rubidium chromium fluoride Rb₃CrF₆ (space group Fm-3m, #225) | r2SCAN+U | Js: 0.19 T
TiNiB3 (space group Cmcm) | r2SCAN | Js: 0.091 T | degree of spin polarisation at the Fermi energy: 20 %
calcium cerium plutonium nitride Ca₃Ce₂PuN₆ (space group C2/m, #12) | r2SCAN | Js: 0.25 T
Ca₆As₂NS (space group P2₁/c, #14) | r2SCAN | Js: 0.048 T | degree of spin polarisation at the Fermi energy: 96 %
LiCr(PO₄)(OH) (space group P-1, #2) | r2SCAN+U | Js: 0.41 T
AgCuIrO4 (space group Imma) | r2SCAN+U | Js: 0.13 T | degree of spin polarisation at the Fermi energy: -73 %
barium manganese titanium oxide BaMn₃Ti₁₈O₃₈ (space group P-1, #2) | r2SCAN+U | Js: 0.19 T
ThTcAsN (space group P4/nmm, #129) | r2SCAN | Js: 0.13 T | degree of spin polarisation at the Fermi energy: 7 %
titanium copper germanide Ti₄CuGe₃ (space group I4/mcm, #140) | r2SCAN | Js: 0.17 T | degree of spin polarisation at the Fermi energy: -13 %
CrPS (space group P2₁3, #198) | r2SCAN | Js: 0.71 T
MgTiPdIn (space group P4mm) | r2SCAN | Js: 0.17 T | degree of spin polarisation at the Fermi energy: 20 %
Y-Sc-Zn compound Y₅ScZn₄ (space group Pmmm, #47) | r2SCAN | Js: 0.024 T | degree of spin polarisation at the Fermi energy: 6 %
Ba4MgAg (space group P4/mmm) | r2SCAN | Js: 0.034 T | degree of spin polarisation at the Fermi energy: 1 %
V-Pt-Sn compound VPt₁₂Sn₃ (space group P4/mmm, #123) | r2SCAN | Js: 0.058 T | degree of spin polarisation at the Fermi energy: 16 %
fenaksite (KNaFeSi₄O₁₀) | r2SCAN+U | Js: 0.20 T
Ti-Co-Al compound Ti₂CoAl₃ (space group P6₃/mmc, #194) | r2SCAN | Js: 0.36 T | degree of spin polarisation at the Fermi energy: 8 %
C₃₂H₂₆CrN₆S₈ (space group P-1, #2) | r2SCAN+rVV10 | Js: 0.027 T
Fr₅Sb₂Br₁₂ (space group C2/m, #12) | r2SCAN+rVV10 | Js: 0.012 T | degree of spin polarisation at the Fermi energy: -38 %
francium copper tin fluoride Fr₂Cu₃SnF₁₂ (space group R-3m, #166) | r2SCAN | Js: 0.039 T
scandium manganese ruthenium boride Sc₂MnRu₅B₂ (space group P4/mbm, #127) | r2SCAN | Js: 0.19 T | degree of spin polarisation at the Fermi energy: 10 %
yttrium tungsten chromium carbide Y₂WCrC₃ (space group Cm, #8) | r2SCAN | Js: 0.11 T | degree of spin polarisation at the Fermi energy: 26 %
sodium barium manganese chloride NaBaMnCl₆ (space group C2, #5) | r2SCAN+U+rVV10 | Js: 0.19 T
scandium gold nitride Sc₂AuN (space group Cmcm, #63) | r2SCAN | Js: 0.053 T | degree of spin polarisation at the Fermi energy: -20 %
strontium palladium plutonium selenide SrPdPuSe₃ (space group Cmcm, #63) | r2SCAN | Js: 0.31 T | degree of spin polarisation at the Fermi energy: 75 %
Y6PtIn2 (space group P-62m) | r2SCAN | Js: 0.14 T | degree of spin polarisation at the Fermi energy: 61 %
manganese neptunium bromide MnNpBr₆ (space group R-3, #148) | r2SCAN+U+rVV10 | Js: 0.38 T
silver chromium fluoride AgCrF₆ (space group P-1, #2) | r2SCAN+U+rVV10 | Js: 0.12 T
Sc-V-Ru compound ScV₂Ru₃ (space group P4/mmm, #123) | r2SCAN | Js: 0.092 T | degree of spin polarisation at the Fermi energy: 53 %
ytterbium palladium silicide YbPd₂Si (space group Pnma, #62) | r2SCAN | Js: 0.060 T | degree of spin polarisation at the Fermi energy: -73 %
thallium cerium actinium selenide Tl₂CeAcSe₄ (space group P2/m, #10) | r2SCAN+rVV10 | Js: 0.045 T
calcium molybdenum oxide Ca₂Mo₃O₈ (space group P-1, #2) | r2SCAN+U | Js: 0.13 T
sodium lithium mercury fluoride Na₂LiHgF₆ (space group P1, #1) | r2SCAN | Js: 0.089 T